At the r²SCAN+rVV10 level, AlAs₃Cl₄S₅ (No. 11) shows a field gradient Vzz (Al) of -0.49 ×10²¹ V/m², a field gradient's asymmetry (Al) of 0.32, a quadrupole coupling size (Al) of 1.74 MHz and a highest NQR line (Al) of 0.511 MHz. According to r²SCAN+rVV10, C₂₀H₃₆N₆NiS₂ (No. 2) has a field gradient Vzz (Ni) of -14.1 ×10²¹ V/m², a field gradient's asymmetry (Ni) of 0.09, a quadrupole coupling size (Ni) of 55.1 MHz, a highest NQR line (Ni) of 27.6 MHz, a field gradient Vzz (S) of 20.9 ×10²¹ V/m² and a field gradient's asymmetry (S) of 0.02. At the r²SCAN+rVV10 level, RbS₆Sb (No. 14) shows a field gradient Vzz (Rb) of -1.91 ×10²¹ V/m², a field gradient's asymmetry (Rb) of 0.49, a quadrupole coupling size (Rb) of 6.18 MHz, a highest NQR line (Rb) of 3.21 MHz, a field gradient Vzz (Sb) of -26.9 ×10²¹ V/m² and a field gradient's asymmetry (Sb) of 0.15. At the r²SCAN+rVV10 level, SrScInCl6 (P-31c) shows a field gradient Vzz (Cl) of 5.00 ×10²¹ V/m², a field gradient's asymmetry (Cl) of 0.76, a quadrupole coupling size (Cl) of 9.88 MHz and a highest NQR line (Cl) of 5.39 MHz.